HSE06 gives FrRb2TaTe4 (I-42m) a V/N of 47.1 A^3/atom.
HSE06 predicts that Li substituting for Pt in Cs3PtH5 (P4/mbm) (1 in 4) has a theoretical maximum bandgap in the neighbourhood of the Fermi energy of 2.001 eV, a theoretical energy of the lowest unoccupied state relative to the highest occupied state of 1.035 eV, a total magnetization of the cell of 1 μB and a largest local magnetic moment (spin contribution) of 0.107 μB.
HSE06 gives a neutral zinc monovacancy (site 4 of 4) in MgZn7O8 (C2) (32-atom cell, from the pure elements) (remark: doubtful: it includes the strain energy of another functional's geometry) a defect formation enthalpy ΔHf of 7.23 eV.
HSE12s gives Ag4Cu (R-3m) a theoretical bandgap of 0.00 eV.